Simulation summary

Formula, Space group, System, Method, Result
ordered InTe0.5S0.5, "R-3m, no. 166", -, GGA-PBE, average volume per atom 27 Å³/atom
SiGeO4, F-43m, -, GGA-PBEsol, softest optical mode frequency at q = 0 (negative if unstable) -125.6 cm⁻¹
BaSrAsI, "R3m, no. 160", -, GGA-PBEsol, softest optical mode frequency at q = 0 (negative if unstable) 57.08 cm⁻¹
Cd4Zn2S3Se3, "P3m1, no. 156", -, MACE-MPA-0 (machine-learned potential), formation energy -0.6 eV/atom
GeSSe, P3m1, on the lattice of SnSSe, PBE+D3(BJ), average nearest-neighbour interatomic distance 2.569 Å; mean bond length between the Ge site and its 6 nearest neighbours 2.580 Å
ordered Na0.5Li0.5C, "C2/c, no. 15", "under biaxial strain of +1.5% in the (001) plane, other dimensions fixed", PBE0@PBE, computed band gap 5.5 eV
KCo2Hg9, P6/mmm, "+2% uniaxial strain along [1-100], other dimensions held", PET-OMat-S (machine-learned potential), "strain energy Es 1.518 meV per atom; σ (uniaxial, tension positive) 0.915 GPa"
In2GaSe3, -, sheet, HSE06@PBE, IP 6.3 eV
PtPdGe2, "Pmn2_1, no. 31", at 7.5 gigapascals, SCAN, "near-Fermi-level density of states (DOS, window half-width ≈ 0.2 eV) 0.232 states/eV per atom"
ordered CuCl0.5I0.5, "P4mm, no. 99", -, LDA, mh* (harmonic average over directions) 0.565 m₀
BaGd, "Pm-3m, no. 221", "under biaxial strain of +2% in the (001) plane, other dimensions fixed", LDA, computed band gap 0.0 eV
Ta2VC3, "Immm, no. 71", (001) in-plane biaxial strain of +2.4%, r²SCAN+rVV10, "near-Fermi-level density of states (DOS, window half-width ≈ 0.2 eV) 0.460 states/eV per atom"